Simulation summary

compound & symmetry & case & functional & remark & vacuum work function [eV] \\
\hline
K2OsBr6(110) surface & C2/m, No. 12 & 11.7 Å thin film & PBEsol & - & 5.20 \\
VTa2NbC4(11-20) surface & R-3m, No. 166 & 6.2 Å thin film & HSE06 & - & 4.18 \\
Y3CuAl5 & - & (10-10) thin film, approximately 12 Å thick, indexed in the ordered unit cell, with La on the outermost Y sites & r2SCAN & - & 2.82 \\
Ti3Zn2O(001) surface & P4132, No. 213 & 10.1 Å thin film & r2SCAN & - & 3.72 \\
Mg3RuPd2Sn3 & P-62m & (10-10) surface, 13.1 Å film & PBEsol & - & 4.34 \\
HfVGe(001) surface & P4/nmm, No. 129 & 21.6 Å thin film & LDA & - & 3.31 \\
IrGaGe2 & Cmcm & (110) surface, 3.6 Å film & PBEsol & - & 4.47 \\
PdCuGa & - & (100) thin film, thickness of about 8 Å, with substitution of the outermost Cu by Ag & r2SCAN & - & 4.38 \\
WTi3Mo2C6(100) surface & C2/m, No. 12 & 9.2 Å thin film & HSE06 & - & 3.95 \\
SrCo2PAs & I4mm & (100) surface, 7.6 Å film & PBEsol & - & 4.03 \\
Ti3Fe4Ga & P4/mmm & (110) surface, 4.1 Å film & r2SCAN & doubtful & 4.29 \\
Pt5In2(110) surface & Cccm, No. 66 & 11.9 Å thin film & HSE06 & - & 4.80 \\
CN & - & (010) thin film, thickness of about 11 Å, with substitution of the outermost C by Ge & HISS & doubtful: this k-mesh is coarse for a metal & 5.03 \\
MnAuAg(110) surface & I4mm, No. 107 & 11.8 Å thin film & LDA & - & 4.77 \\
Zr2Ta2MoC5(010) surface & Imm2, No. 44 & 4.5 Å thin film & r²SCAN+rVV10 & - & 3.09 \\
VB2 & - & (10-11) thin film, thickness of about 8 Å, with substitution of the outermost V by Hf & r2SCAN & - & 3.69 \\
RhSnTe(001) surface & P21/c, No. 14 & 12.0 Å thin film & HISS+SOC & - & 4.57 \\
Zr3TiTe8 & R-3m, No. 166 & two-dimensional (2D) nanosheet, N = 2 layers & HSE12s & - & 5.00 \\
Sc4Cu2ZnAl(11-20) surface & R-3m, No. 166 & 7.0 Å thin film & r²SCAN+rVV10 & - & 3.97 \\
Ta5Rh(010) surface & Cmmm, No. 65 & 20.3 Å thin film & HSE06 & - & 4.83 \\
InGa2Sn(100) surface & P4/nmm, No. 129 & 7.4 Å thin film & HSE06 & - & 3.99 \\
Pd2GeSi(110) surface & P4mm, No. 99 & 14.5 Å thin film & HSE06 & doubtful & 4.72 \\
Hf2TiMoN2(010) surface & Amm2, No. 38 & 3.7 Å thin film & HISS & - & 3.71 \\
Pt2Ag5 & - & (100) thin film, ≈9-Å-thick layer, film plane {310} in the underlying cubic frame, outermost Ag exchanged for Hg & PBEsol & - & 5.01 \\
Ag3CuAl3(110) surface & I4mm, No. 107 & 6.3 Å thin film & r2SCAN & - & 4.45 \\
Ni3AuZn2(110) surface & P4/mmm, No. 123 & 5.9 Å thin film & vdW-DF-cx & - & 4.87 \\
LaZn2In & - & (001) film, about 8 Å thick (on the ordered crystal's own axes), with Cd for the outermost In & LDA & - & 3.80 \\
MoPt2 & Immm & (100) surface, 8.2 Å film & rev-vdW-DF2 & - & 5.18 \\
InSn3 & P63/mmc & (0001) surface, 8.2 Å film & optPBE-vdW & - & 3.89 \\
Hf2MoZn2(100) surface & Cmmm, No. 65 & 5.4 Å thin film & BEEF-vdW & - & 4.05 \\
SrMg2Rh(11-20) surface & R3m, No. 160 & 9.2 Å thin film & r²SCAN+SOC & - & 3.21 \\
Nb3WMo2(100) surface & Cmmm, No. 65 & 9.0 Å thin film & HSE06 & doubtful: the cells may differ in a second way, such as a distortion that only some of them made, so their differences needn't come from the stated change & 4.55 \\